DFT results

DFT (r2SCAN) predicts that Pd5Mn (space group P-62m) has a theoretical density of 10.86 g/cm³, a decomposition energy (negative if stable) of 30 meV/atom, a cohesive energy per atom of 4.19 eV/atom and an electronic density of states at the Fermi level N(E_F) of 0.76 per eV per atom.
r²SCAN+U predicts that thortveitite-type Mg2As2O7 (space group C2/m) has a net magnetic moment μ of 0.00 Bohr magnetons per atom.
DFT (r2SCAN) predicts that the (10-17) surface of Zr3C (space group R-3m) has an E_surf of 1.70 J/m2.
DFT (r2SCAN) predicts that Bi2CoHf6 (space group P-62m) has a net magnetic moment μ of 0.00 Bohr magnetons per atom.
DFT (r2SCAN) predicts that the (131) surface of TiNb4C4 (space group C2/m) has a work function of 3.42 eV.
DFT (r2SCAN) predicts that SrGeSe2 (space group Pmc2_1) has an electronic contribution to the dielectric constant from r2SCAN of 9.44.
band alignment in G0W0 (on r²SCAN's bands) predicts that MgKAs(001) (space group P4/nmm) has an IP (G0W0) of 2.99 eV and a one-shot GW electron affinity at the most stable facet of 0.46 eV.
RPBE gives Cd3Sr2(010) (space group Cmcm) (remark: relaxed again to a volume 8% larger than its try's) a RPBE adsorption energy of H of -0.16 eV.
BEEF-vdW predicts that Pt8RhRe2 (space group C2/m) has a theoretical density of 19.78 g/cm³, a decomposition energy (negative if stable) of 1 meV/atom and an electronic density of states at the Fermi level N(E_F) of 0.89 per eV per atom.
an independent-particle absorption spectrum (r²SCAN, shifted to HSE06's gap) predicts that CdSnO3 (cadmium metastannate) (space group Pnma) (gap: HSE06, wavelength: 589, thickness: 500) has a computed absorption onset offset E_onset − E_g of 0.72 eV, a n(589 nm) of 2.10 and a birefringence value (Δn) at λ = 589 nm of 0.005.
DFT (r2SCAN) gives Zr5Ge3C(11-22) (space group P6_3/mcm) a work function of 3.61 eV.
DFT (r2SCAN) gives ZrFe3Co3Ga6 (space group P-1) a computed energy band gap of 0.00 eV.
hybrid DFT (HSE06) predicts that Al4SbP3 (space group Amm2) has a computed min. direct gap of 1.13 eV and a computed band gap with SOC of 0.92 eV.
DFT (r2SCAN) predicts that V3O7 (trivanadium heptaoxide) (space group I4/mmm) has a shear elastic modulus of 69 GPa and an elastic modulus (E) of 182 GPa.
RPBE predicts that Ga2ZnZr(111) (space group P4/mmm) has a RPBE adsorption energy of H of -0.176 eV.
a search for surface states (r²SCAN+rVV10) gives PrTlTe2 (space group R-3m) (remark: a narrow gap among heavy atoms, without spin-orbit coupling; 4f levels left out) a computed in-gap extent of unoccupied surface states below the bulk CBM of 0.00 eV, a computed energy by which filled surface states extend into the bandgap of 0.00 eV and a computed energy range of the band gap covered by surface states of 0.00 eV.